When t-HfO$_{2}$:Y (P42/nmc) with 6.25% Y on the cation sublattice and 1.56% charge-compensating V_O on the O sublattice (polar-phase (111) in-plane lattice, ε$_{∥}$ = -3%, this phase in its lowest-energy epitaxial orientation, single quasirandom Hf$_{30}$Y$_{2}$O$_{63}$ supercell) is calculated with r2SCAN+rVV10 (remark: the tetragonal cell is distorted, and is tetragonal only on average), the crystal volume per cation-sublattice site is 34.03 Å^3 and the σ$_{in}$-plane, mean (+ tensile, − compressive) is 0.1 GPa.
We ran rev-vdW-DF2 on IrCl2 adsorbed on Al/Ir-terminated IrAl(110) and found that its net charge of the adsorbed species by Bader analysis is -1.42 e, its work function shift on adsorption at 1 adsorbate per 1.02 nm² is 0.10 eV and its highest harmonic vibrational frequency of the adsorbate is 320 cm-1.
When H at the coincidence interface of Ir(111) with Ti-terminated TiN(111) (one solute atom per 1.02 nm², matched at 16:13 surface cells, rotated by 13.9°, TiN strained by 0.8% and 0.8%) is calculated with r²SCAN (remark: not checked against measurements; an idealized interface, with no sites tried inside the TiN; the conductor would break within itself first), the surface segregation energy of an interstitial solute from bulk Ir onto the TiN fracture surface (< 0 when bound) is -2.41 eV.
We ran rev-vdW-DF2 on the reaction RuF* → Ru* + F* on Ru(0001) precovered with 9.8 NH per nm² (lateral cell area: 1.02 nm²) (remark: the barrier may be too high, as the path starts above the reactants' lowest state) and found that its d$_{TS}$(Ru-F), breaking bond is 2.17 Å, its transition-state imaginary-mode wavenumber with immobile slab atoms, sign dropped is 122 cm-1, its total net Bader charge of the adsorbed species in the TS geometry is -0.01 e and its ZPE(TS) − ZPE(reactant state) is -0.02 eV.